Calculated properties

crystal & space group & system & functional & remark & result \\
\hline
Ni2PdF8 & C2/m & at 600 K & r2SCAN+U & - & lattice thermal conductivity (a) 2.3 W/(m K); lattice thermal conductivity (b) 3.1 W/(m K); lattice thermal conductivity (c) 2.2 W/(m K) \\
C49 zirconium disilicide & - & at T = 600 K & r²SCAN & metallic, and in good metals electrons carry most of the heat; by r2SCAN, their part is 43 W/(m K) at 300 K; the lattice part leaves out scattering by electrons, so may be too high & lattice thermal conductivity 11 W/(m K); isotopically pure lattice thermal conductivity 11 W/(m K); lattice thermal conductivity in 100 nm grains 7.7 W/(m K); lattice thermal diffusivity 4.5 mm²/s; isochoric heat capacity 2.39 MJ/(m³ K); heat capacity weighted anharmonic linewidth percent of frequency 1.4 \\
Al1 Mg1 S4 Y1 & Imma, orthorhombic & at T = 600 K & r²SCAN & - & lattice thermal conductivity (a) 3.2 W/(m K); lattice thermal conductivity (b) 3.5 W/(m K); lattice thermal conductivity (c) 2.9 W/(m K) \\
Ba2 O3 Sr1 & P3̄m1, trigonal & at T = 300 K & r²SCAN & - & lattice thermal conductivity (a) 3.0 W/(m K); lattice thermal conductivity (b) 3.0 W/(m K); lattice thermal conductivity (c) 3.0 W/(m K) \\
Ga1 O6 Ru1 Sb1 & P4₂nm, tetragonal & at T = 300 K & r²SCAN & - & lattice thermal conductivity (a) 26 W/(m K); lattice thermal conductivity (b) 26 W/(m K); lattice thermal conductivity (c) 35 W/(m K) \\
F2 O6 P2 Ti1 & P3̄, trigonal & at T = 300 K & r2SCAN+rVV10 & - & lattice thermal conductivity 3.7 W/(m K); isotopically pure lattice thermal conductivity 3.7 W/(m K); lattice thermal conductivity in 100 nm grains 2.8 W/(m K); lattice thermal diffusivity 1.8 mm²/s; isochoric heat capacity 2.11 MJ/(m³ K); heat capacity weighted anharmonic linewidth percent of frequency 3.0 \\
Co(SO4)F & P-1 & at 600 K & r2SCAN+U & - & lattice thermal conductivity (a) 1.6 W/(m K); lattice thermal conductivity (b) 1.7 W/(m K); lattice thermal conductivity (c) 2.0 W/(m K) \\
Mg2SnSiAs4 & I-4 & at 600 K & r2SCAN+rVV10 & - & lattice thermal conductivity (a) 6.0 W/(m K); lattice thermal conductivity (b) 6.0 W/(m K); lattice thermal conductivity (c) 6.0 W/(m K) \\
ZnCrP2O7 & P-1 & at 600 K & r2SCAN+U & - & lattice thermal conductivity 1.8 W/(m K); isotopically pure lattice thermal conductivity 1.8 W/(m K); lattice thermal conductivity in 100 nm grains 1.7 W/(m K); lattice thermal diffusivity 0.56 mm²/s; isochoric heat capacity 3.22 MJ/(m³ K); heat capacity weighted anharmonic linewidth percent of frequency 6.0 \\
Ga3 In1 N4 & P4̄3m, cubic & at T = 600 K & r²SCAN & - & lattice thermal conductivity 40 W/(m K); isotopically pure lattice thermal conductivity 43 W/(m K); lattice thermal conductivity in 100 nm grains 20 W/(m K); lattice thermal diffusivity 13 mm²/s; isochoric heat capacity 3.06 MJ/(m³ K); heat capacity weighted anharmonic linewidth percent of frequency 0.59 \\
Cu2 Ge1 Mg1 Te4 & I4̄2m, tetragonal & at T = 300 K & r2SCAN+rVV10 & - & lattice thermal conductivity 6.2 W/(m K); isotopically pure lattice thermal conductivity 6.3 W/(m K); lattice thermal conductivity in 100 nm grains 3.0 W/(m K); lattice thermal diffusivity 4.4 mm²/s; isochoric heat capacity 1.41 MJ/(m³ K); heat capacity weighted anharmonic linewidth percent of frequency 1.3 \\
MgP₂O₆ (magnesium metaphosphate) & C2/c, monoclinic & at T = 300 K & r²SCAN & - & lattice thermal conductivity (a) 2.0 W/(m K); lattice thermal conductivity (b) 2.1 W/(m K); lattice thermal conductivity (c) 2.0 W/(m K) \\
Ca3 Na1 O6 Ru1 & R3̄c, rhombohedral & at T = 600 K & r²SCAN & - & lattice thermal conductivity (a) 2.4 W/(m K); lattice thermal conductivity (b) 2.4 W/(m K); lattice thermal conductivity (c) 2.9 W/(m K) \\
TlPO4 & Cmcm & at 300 K & r²SCAN & - & lattice thermal conductivity (a) 4.0 W/(m K); lattice thermal conductivity (b) 2.1 W/(m K); lattice thermal conductivity (c) 3.0 W/(m K) \\
As3 Sb1 Sn2 Zn2 & C2, monoclinic & at T = 600 K & r2SCAN+rVV10 & - & lattice thermal conductivity 5.9 W/(m K); isotopically pure lattice thermal conductivity 5.9 W/(m K); lattice thermal conductivity in 100 nm grains 3.1 W/(m K); lattice thermal diffusivity 3.8 mm²/s; isochoric heat capacity 1.55 MJ/(m³ K); heat capacity weighted anharmonic linewidth percent of frequency 2.4 \\
Bi1 In1 S4 Zn1 & Imma, orthorhombic & at T = 300 K & r²SCAN & - & lattice thermal conductivity (a) 2.9 W/(m K); lattice thermal conductivity (b) 2.4 W/(m K); lattice thermal conductivity (c) 2.6 W/(m K) \\
Cl1 Dy1 S1 & P2₁/c, monoclinic & at T = 300 K & r²SCAN & - & lattice thermal conductivity 2.7 W/(m K); isotopically pure lattice thermal conductivity 2.7 W/(m K); lattice thermal conductivity in 100 nm grains 2.1 W/(m K); lattice thermal diffusivity 1.7 mm²/s; isochoric heat capacity 1.58 MJ/(m³ K); heat capacity weighted anharmonic linewidth percent of frequency 2.3 \\
Sc₂Se₃ (scandium(III) selenide) & Immm, orthorhombic & at T = 300 K & r²SCAN & - & lattice thermal conductivity 7.4 W/(m K); isotopically pure lattice thermal conductivity 7.5 W/(m K); lattice thermal conductivity in 100 nm grains 4.4 W/(m K); lattice thermal diffusivity 4.6 mm²/s; isochoric heat capacity 1.60 MJ/(m³ K); heat capacity weighted anharmonic linewidth percent of frequency 1.7 \\
Gd2 O9 W2 & P1̄, triclinic & at T = 600 K & r²SCAN & - & lattice thermal conductivity (a) 1.7 W/(m K); lattice thermal conductivity (b) 1.6 W/(m K); lattice thermal conductivity (c) 1.5 W/(m K) \\
ZnScRhO4 & Imma & at 300 K & r²SCAN & - & lattice thermal conductivity 25 W/(m K); isotopically pure lattice thermal conductivity 25 W/(m K); lattice thermal conductivity in 100 nm grains 11 W/(m K); lattice thermal diffusivity 8.9 mm²/s; isochoric heat capacity 2.77 MJ/(m³ K); heat capacity weighted anharmonic linewidth percent of frequency 0.92 \\
Al1 Fe1 Mg1 O4 & P4₁22, tetragonal & at T = 600 K & r2SCAN+U & - & lattice thermal conductivity 9.2 W/(m K); isotopically pure lattice thermal conductivity 9.3 W/(m K); lattice thermal conductivity in 100 nm grains 5.8 W/(m K); lattice thermal diffusivity 2.5 mm²/s; isochoric heat capacity 3.72 MJ/(m³ K); heat capacity weighted anharmonic linewidth percent of frequency 2.7 \\
Cs2 Gd6 N2 Te7 & C2/m, monoclinic & at T = 600 K & r2SCAN+rVV10 & - & lattice thermal conductivity (a) 0.33 W/(m K); lattice thermal conductivity (b) 0.95 W/(m K); lattice thermal conductivity (c) 0.37 W/(m K) \\
Ba3UVS6 & R-3c & at 300 K & r2SCAN+rVV10 & - & lattice thermal conductivity 1.9 W/(m K); isotopically pure lattice thermal conductivity 1.9 W/(m K); lattice thermal conductivity in 100 nm grains 1.3 W/(m K); lattice thermal diffusivity 1.3 mm²/s; isochoric heat capacity 1.51 MJ/(m³ K); heat capacity weighted anharmonic linewidth percent of frequency 2.2 \\
Co1 O8 V3 & P1, triclinic & at T = 300 K & r2SCAN+U & - & lattice thermal conductivity (a) 4.6 W/(m K); lattice thermal conductivity (b) 3.6 W/(m K); lattice thermal conductivity (c) 3.4 W/(m K) \\
Hf1 O5 Y2 & Pnma, orthorhombic & at T = 300 K & r²SCAN & - & lattice thermal conductivity (a) 4.1 W/(m K); lattice thermal conductivity (b) 9.0 W/(m K); lattice thermal conductivity (c) 4.8 W/(m K) \\
Na2Mg2P3O9N & P213 & at 600 K & r²SCAN & - & lattice thermal conductivity 1.4 W/(m K); isotopically pure lattice thermal conductivity 1.4 W/(m K); lattice thermal conductivity in 100 nm grains 1.3 W/(m K); lattice thermal diffusivity 0.47 mm²/s; isochoric heat capacity 3.09 MJ/(m³ K); heat capacity weighted anharmonic linewidth percent of frequency 5.8 \\
ZrSeS2 & P21/m & at 600 K & r2SCAN+rVV10 & - & lattice thermal conductivity (a) 4.4 W/(m K); lattice thermal conductivity (b) 10 W/(m K); lattice thermal conductivity (c) 0.87 W/(m K) \\
Co3 La4 Mn1 O12 & P1̄, triclinic & at T = 600 K & r2SCAN+U & - & lattice thermal conductivity 2.3 W/(m K); isotopically pure lattice thermal conductivity 2.3 W/(m K); lattice thermal conductivity in 100 nm grains 2.0 W/(m K); lattice thermal diffusivity 0.68 mm²/s; isochoric heat capacity 3.34 MJ/(m³ K); heat capacity weighted anharmonic linewidth percent of frequency 5.8 \\
Cd5TeSe4 & P3m1 & at 300 K & r2SCAN+rVV10 & - & lattice thermal conductivity (a) 3.4 W/(m K); lattice thermal conductivity (b) 3.4 W/(m K); lattice thermal conductivity (c) 2.5 W/(m K) \\
CuUO₄ (copper uranate) & P2₁/c, monoclinic & at T = 300 K & r²SCAN & - & lattice thermal conductivity (a) 9.4 W/(m K); lattice thermal conductivity (b) 7.5 W/(m K); lattice thermal conductivity (c) 7.4 W/(m K) \\
Be1 La3 S7 V1 & P6₃, hexagonal & at T = 300 K & r²SCAN & - & lattice thermal conductivity (a) 1.4 W/(m K); lattice thermal conductivity (b) 1.4 W/(m K); lattice thermal conductivity (c) 2.5 W/(m K) \\
F6 Ga1 In1 & R3̄, rhombohedral & at T = 600 K & r²SCAN & - & lattice thermal conductivity (a) 2.9 W/(m K); lattice thermal conductivity (b) 2.9 W/(m K); lattice thermal conductivity (c) 3.9 W/(m K) \\